First-principles data

Crystal, Symmetry, Case, Theory, Remark, Result
C₃Mo₂Pr₂, #14, neutral V_C center, r2SCAN, 4f moments left out, change in net spin moment caused by a single vacancy 0.00 μB
Ag₂Pt(10-10) slab, #164, -, r2SCAN, -, γ_surf 1.27 J m-2
Ba₅Co₄MnO₁₄, #4, -, r²SCAN+U, -, average volume per atom 13.8 Å^3/atom
Sb₃ZnZr₅, #193, -, r2SCAN, -, density 7.80 g/cm^3; decomposition energy (negative if stable) -65 meV per atom; cohesive energy of the solid 4.99 eV/atom; electronic DOS g(EF) 0.42 per eV per atom
Fe4Ni15Sn, P4/m, -, r2SCAN, -, formation energy -0.12 eV/atom
Br₆CaRb₄, #167, -, HSE06, -, calculated minimum vertical gap between the valence and conduction bands 5.45 eV
Pt₆Si₅, #11, -, RPBE, on (100), electrochemical double layer capacitance per unit area at the RPBE level 14.7 μF/cm²; PZC (RPBE) -0.18 V
TaGe2, P6222, (11-21) surface, the study of adsorption in HSE06+D4 (starting from r²SCAN's structures), -, energy change on hydrogen adsorption using the HSE06 hybrid functional with Grimme's D4 dispersion -0.41 eV
MgZnS2, P-4m2, interstitial Cu, "r²SCAN, against HSE06's band edges", -, donor level below the CBM 0.14 eV; energy separation between the deepest defect level and the nearest band edge 0.14 eV
LiN₂Ta, #166, -, HSE06, -, calculated band-gap energy 2.13 eV
Mo₂Ni₃O₁₁Te(11-1) slab, #12, -, r²SCAN+U, -, energy of adsorption Ead of H bound to an anion -0.49 eV
Ag₈F₂₈MnSc₃Zn₄, #6, -, r2SCAN, -, density 5.06 g/cm^3; decomposition energy (negative if stable) 15 meV per atom; cohesive energy of the solid 4.11 eV/atom
F₁₂H₁₂HfO₄Ru, #2, -, r²SCAN+rVV10, -, average volume per atom 9.7 Å^3/atom
LaMoO3, Pnma, -, r2SCAN, -, formation energy -2.81 eV/atom
LaPd₃Si₂(201) slab, #12, -, r2SCAN, -, E_vac − EF 2.72 eV
MnNi₁₈O₂₀, #139, -, r²SCAN+U, -, maximum local moment m_max 2.66 μB; magnetization 0.10 T; energy change from FM to the most stable non-FM ordering -99 meV per magnetic atom
Rh₃TiZn₂, #65, -, r²SCAN+rVV10, -, total magnetic moment per atom 0.00 μB/atom
La₈MgO₂₆Si₆Sr, #143, -, r2SCAN, -, density 5.25 g/cm^3; decomposition energy (negative if stable) 3 meV per atom; cohesive energy of the solid 6.78 eV/atom
Zr3Zn3N, Fd-3m, (111) surface, r²SCAN+rVV10, -, γ_surf 2.04 J m-2
O₄SnZr, #65, -, HSE06, -, total magnetic moment per atom 0.00 μB/atom
As₃Te₄, #166, -, r²SCAN+rVV10, -, density 6.51 g/cm^3; decomposition energy (negative if stable) 79 meV per atom; cohesive energy of the solid 2.67 eV/atom; electronic DOS g(EF) 0.49 per eV per atom
CsZnBi, P-6m2, -, r²SCAN+rVV10, -, formation energy -0.38 eV/atom
ordered CrHf₀.₈₇₅Zr₀.₁₂₅F₆, #139, -, r²SCAN+U, -, formation energy -3.54 eV/atom
Mo3Mn3B8, Pmm2, (110) surface, r2SCAN, -, E_vac − EF 4.73 eV